Compound & System & Functional & Remark & Gibbs energy of the third intermediate relative to the separated reactants (adduct, 25 °C) [kJ/mol] & Gibbs energy of the product complex relative to the separated reactants (25 °C) [kJ/mol] \\
\hline
Si–N bond-breaking reaction between HF and SiF3-N(SiH3)2 (silicon nitride in the cluster approximation) under aqueous conditions & 1 explicit waters beyond the reactants, c(etchant) = 1 mol/L, associative & ωB97M-V/SMD//B3LYP-D4 & this method missed its lab check & -17.3 & -33.2 \\